Simulation summary

| Crystal | Space group | Theory | Result |
|---|---|---|---|
| stibnite Sb2S3 | Pnma, No. 62 | r²SCAN+rVV10 | single-axis rms displacement u_rms (Sb, 298 K) 0.125 Å; single-axis rms displacement u_rms (S, 298 K) 0.115 Å |
| NaCuMnSe2 | P3m1, No. 156 | DFT-r2SCAN | single-axis rms displacement u_rms (Na, 298 K) 0.146 Å; single-axis rms displacement u_rms (Cu, 298 K) 0.151 Å; single-axis rms displacement u_rms (Mn, 298 K) 0.121 Å; single-axis rms displacement u_rms (Se, 298 K) 0.111 Å |